Calculated properties

Task: estimate the PBEsol + Boltzmann transport result for Si-terminated C54 TiSi2(010) with one adsorbed O atom per cell (cut with its top layer 0.72 Å above the next (Ti) layer, 163 Å² surface cell, with a the shortest axis and c the longest) (remark: the same calculation in r2SCAN missed its lab check on pure metals; the bare face reconstructs in this cell).
Answer: 1 - p (0 for a specular surface) 0.607, surface-scattering contribution to the resistivity–thickness product per surface, thick-film limit, averaged over current directions 11.77 μΩ cm nm, Δρ·d per surface, thick-film limit, I ∥ [100] 9.88 μΩ cm nm, Δρ·d per surface, thick-film limit, I ∥ [001] 13.75 μΩ cm nm, diffuse-scattering cross-section of a single defect 30.2 Å² and rise in ρd above the clean-surface value, normalised to one defect per nm² 5.85 μΩ cm nm

Task: estimate the r2SCAN-D4/SMD//B3LYP-D4 result for the aqueous cleavage of the Si-O bond of Si(OSiH3)2(CH3)-OSiH3 (a cluster model of a low-k organosilicate) by NH2OH (by its O) (3 additional explicit water molecules, 1 M etchant, associative mechanism) (remark: this method missed its lab check; the change with temperature is unreliable).
Answer: decadic logarithm of the Eyring–Polanyi rate per bond in s⁻¹ at 80 °C with etchant at 1 mol dm⁻³ -1.8

Q: What does HSE06-D3(BJ)//r2SCAN+rVV10 give for the ligand transfer O* + SiF4 → O-SiF3* + F*, which hands F to a top Al atom (originally bonded to 3 O) on bare α-Al2O3(0001) (1.37 nm² cell) (remark: not checked against measurements; the saddle may be that of another motion)?
A: The energy barrier from the adsorbed state is 0.43 eV, the ETS relative to the separated reactants is -1.77 eV and the Ea,rev is 1.41 eV.

Q: What does ωB97M-V//ωB97X-D3(BJ) give for gaseous RuI(CO)4 (name: tetracarbonyliodoruthenium) (remark: not checked against measurements; probably a little low, as the bonds to iodine come out too short)?
A: The EA (vertical) is 2.22 eV and the vertical electron detachment energy of the anion is 3.24 eV.

Task: estimate the transition-state theory on optB88-vdW//r2SCAN+rVV10 result for the reaction HfI4 → HfI3* + I* at a full inhibitor layer of acetylacetone (enol) (bound by Hacac → C5H7O2* + ½ H2; 2.7 per nm²), less one molecule per cell, on clean tungsten (110) surface (in-plane cell area 1.48 nm², pressure of the gas 10 Pa) (remark: not checked against measurements; the product can fall back, so it assumes a further step that takes 1 s; with estimated vibrations).
Answer: log10 of net reaction events per site per second at 150 °C, disregarding competing reactions -4.7, log10 of net reaction events per site per second at 250 °C, disregarding competing reactions -3.6 and log10 of net reaction events per site per second at 350 °C, disregarding competing reactions -2.9

Task: estimate the r²SCAN result for F-43m SiGe containing 7.3×10²⁰ cm⁻³ of Tl_Si defects (3.12% of Si sites) (ordered alloy, periodically repeated neutral dopants, lattice constants fixed at the undoped r2SCAN values, no SOC) (remark: not checked against measurements).
Answer: doping shift ΔEv of the lowest-energy component of the split VB edge -0.710 eV, weight of the lowest split VBM level in the spectral function 14 %, valence band edge shift due to doping (second split component from the bottom) 0.205 eV and VBM spectral weight (second split component from the bottom) 84 %

Q: What does ωB97M-V//ωB97X-D3(BJ) give for the gas-phase dissociation GeCl2(OtBu) → GeCl2 + OtBu (remark: not checked against measurements)?
A: The ΔE_diss(0 K) is 1.70 eV.

Q: What does r2SCAN+rVV10//rev-vdW-DF2 give for CCCC* -> 2 C2* on Si-terminated tetragonal WSi₂(112) (remark: the same calculation in rev-vdW-DF2 missed its lab check; the saddle has no imaginary mode on a rigid slab; the surface itself rearranges)?
A: The activation energy (Ea) relative to the adsorbed reactant state is 1.94 eV.